Simulation summary

formula	space group	functional	remark	enthalpy of mixing ΔH_mix from the I-4m2 end members HfWO4 and ZrWO4 [meV atom⁻¹]
HfZrW2O8	C222	r2SCAN	doubtful: it includes the strain energy of another functional's geometry	-5.683